adsorbed Al(CH$_3$)F on the Al-terminated ZrAl$_3$(110) slab in the D0₂₃ structure by rev-vdW-DF2 -> shortest bond from adsorbate Al to surface Zr 2.81 Å, shortest bond from adsorbate Al to surface Al 2.85 Å, shortest bond from adsorbate F to surface Al 1.88 Å, Al-C bond length within the adsorbate 1.96 Å, C-H bond length within the adsorbate 1.10 Å, Al-F bond length within the adsorbate 1.87 Å